Computed values

a-In–Ga–Zn–O with cation ratio In:Ga:Zn = 1:2:1, Ga atom (bonded to 6 O; to 4 O without the defect; 3.70 Å from the defect) at interstitial H (charge -1; as H on metal; nearest metals Ga at 1.6 Å, Zn at 2.2 Å, Zn at 2.6 Å, Ga at 3.1 Å and Ga at 3.2 Å) | HSE06 on r2SCAN geometries (remark: such values missed their lab check; a learned potential made the glass; usually not the lowest form at this charge; includes a lasting rearrangement of the glass) | ⁷¹Ga quadrupolar coupling constant C_Q: -30.8 MHz
elementary step Si₂Cl₆* → 2 SiCl₃* on a tetragonal MoSi₂(112) slab with Si termination and 4.8 Br/nm² preadsorbed, slab cell with a surface area of 1.24 nm² | harmonic transition-state theory on optB88-vdW//rev-vdW-DF2 (remark: the same calculation in rev-vdW-DF2 missed its lab check on clean surfaces' barriers; the surface itself rearranges; the layer rearranges into a higher form than its reference, and a lower one may exist; the barrier may be too low, as DFT didn't follow the whole path; DFT didn't follow the whole path; may be too fast, as any rise to the separated fragments isn't counted) | log10(k_f/s⁻¹) at 200 °C: -11.3 | log10(k_f/s⁻¹) at 300 °C: -7.2 | log10(k_f/s⁻¹) at 400 °C: -4.3 | log10(s_r) at 300 °C, with s_r the reactive sticking coefficient without blocking by the layer: -19.7
aminated monoclinic HfO2(001), with 3.8 bridging NH2 and 3.8 bridging OH per nm², O atom (bonded to H and O; accepting an H bond from N, donating an H bond to O) of intact adsorbed H2O2, coverage 0.95 per nm² | r2SCAN ΔSCF on r2SCAN+rVV10 geometries (remark: not checked against measurements; the surface is metastable, as it has a lower form) | initial-state O 1s binding-energy shift referenced to O with H and O neighbors in gas-phase H₂O₂: -0.22 eV
short-circuited TiN(111)/Hf₀.₅Zr₀.₅O₂(001)/TiN(111) capacitor with a polar Pca2_1 film and Ti-terminated electrodes, single-domain ordered-alloy slab with 8 cation planes, rock-salt-structured TiN strained to match it, abrupt contacts, P = 0 for cubic fluorite | spin-polarized r2SCAN+rVV10 on geometries relaxed without spin (remark: the same calculation in HSE06 missed its lab check; the film became distorted at an interface) | electron Schottky barrier height with polarization pointing toward the interface: 0.39 eV
a-In–Ga–Zn–O with cation ratio In:Ga:Zn = 3:1:2, O atom (bonded to 3 In; 3.02 Å from the defect) at interstitial H (charge -1; as H on metal; nearest metals In at 1.8 Å, Zn at 2.0 Å, Ga at 2.7 Å, In at 2.8 Å and Zn at 2.9 Å) | HSE06 on r2SCAN geometries (remark: such values missed their lab check; a learned potential made the glass; usually not the lowest form at this charge; includes a lasting rearrangement of the glass) | NQCC C_Q for ¹⁷O: 5.22 MHz
a-InGaZnO₄ (6.9 OH/nm²), band of the Ti-Cl stretch of Cl bonded to Ti (mixed with the Ti-Cl stretch of Cl bonded to Ga and Ti; Zn-O stretch of OH bonded to two Zn; the lower in wavenumber of 2 such; one mode per cell) at the reacting site after the step O-H* + TiCl4 → O-TiCl3* + HCl, 1.2 nm² per periodic cell | GGA-PBEsol (remark: not checked against measurements; one small patch, and a learned potential made the glass; the product may have lower forms; less sure, as it couples to atoms that were held; rough, from few k-points) | sum of the two in-plane components of the infrared intensity per cell: 120 km/mol
H-covered Ge(110) with one adatom bound to each topmost Ge, etch step (*Ge)(*GeH)2Ge• + CH3Cl(g) → (*Ge)(*GeH)2GeCl + CH3(g) (the dangling bond taking Cl from CH3Cl), A_cell = 1.36 nm² | r2SCAN+rVV10 | ΔZPE‡ (relative to the adsorbed state): -0.08 eV | ZPE correction to E_TS (referenced to the separated reactants): -0.07 eV | ΔZPE for reactant adsorption: 0.01 eV | ΔE_ZPE (separated reactants → separated products): -0.18 eV
Pd6 cluster on Al(111), without surface reaction | r2SCAN+rVV10 (remark: this method missed its lab check; a larger cell may hold a lower, longer shape; rests on an intact structure that is metastable against reacting with the surface) | heaped or upright minus flat-lying energy difference: 1.46 eV
W (wolfram) [Pm-3n], Au_W, most stable of the symmetry-inequivalent sites | optB86b-vdW on r2SCAN geometries (remark: not checked against measurements) | dissolution energy of Au, referenced to bulk Au: 1.14 eV
clean Rh(111) surface, C atom (bonded to 2 H, N and C) of intact adsorbed HNEtMe, adsorbate coverage of 1.01 per nm² | PBEsol ΔSCF on r2SCAN+rVV10 geometries (remark: not checked against measurements) | core-level C 1s binding-energy shift (relative to C bonded to 2 H, N and C in gaseous HNEtMe, after adding the adsorbate-free surface's work function): -0.48 eV
zinc-blende boron monophosphide [F-43m], Au_B | r2SCAN with HSE06 band edges (remark: spin-orbit coupling matters here, and is left out; less sure for a partly filled d or f shell) | (0/+1) charge transition level above the VBM: 0.69 eV | (0/+1) charge transition level below the CBM: 1.27 eV | (−1/0) charge transition level above the VBM: 1.29 eV | (−1/0) charge transition level below the CBM: 0.67 eV
Al3Sc [Pm-3m], L12 structure, under a constant hydrostatic tension of 2 GPa, in shear on (111) along [11-2], other stresses relaxed, stress and strain counted from the hydrostatic state | r²SCAN | ΔH_strain at 17.5% shear strain: 86.4 meV atom⁻¹ | ΔH_strain at 21% shear strain: 111.6 meV atom⁻¹ | ΔH_strain at 22.8% shear strain: 124.2 meV atom⁻¹ | ΔH_strain at 24.5% shear strain: 136.6 meV atom⁻¹
gaseous Ti(OMe)3(OSiMe3), name: trimethoxo(trimethylsiloxo)titanium | ωB97M-V//ωB97X-D3(BJ) | E(cation//cation) − E(cation//neutral): -0.90 eV
SiF₃-OSi(OH)₃ + H2O (aq), TS3 of Si-O cleavage, SiO₂ cluster model, 2 further explicit waters, in pure water, associative path; at this point: H transfer | ωB97M-V/SMD//B3LYP-D4 | Si-O WBO (bond to leaving group): 0.45 | IAO-derived charge of the silicon center: 2.03 e | IAO atomic charge on the departing O atom: -0.93 e
TaN (tantalum(III) nitride) [P-6m2], Rh diffusion via vacancies, N-site substitutional–vacancy pair, vacancy also on the N site | RPBE on r2SCAN geometries (remark: not checked against measurements) | binding energy of the solute–vacancy pair (positive values mean binding): 1.06 eV
Ru(0001)-(1×1)-H with H in all fcc hollows, surface Ru atom (bonded to 3 H and 9 Ru, and to In of the adsorbate; 0.1 Å above the adsorbate-free surface's top heavy atom) beside intact adsorbed InCl3, adsorbate coverage of 0.99 per nm² | r2SCAN on r2SCAN+rVV10 geometries | initial-state Bader charge of Ru (no core hole): 0.06 e | Ru Bader charge (core-hole state, incl. hole charge): -0.25 e